Calculated properties

MoAl (Pmma); r2SCAN meta-GGA; formation energy -0.14 eV atom⁻¹